Computed values

* gas-phase dissociative electron attachment e⁻ + EtOH → OEt + H⁻, parent molecule: ethanol: PBE0-D3(BJ)//ωB97X-D3(BJ) (remark: not checked against measurements; a structure keeps a stray imaginary mode) thermochemical threshold energy at 0 K 3.58 eV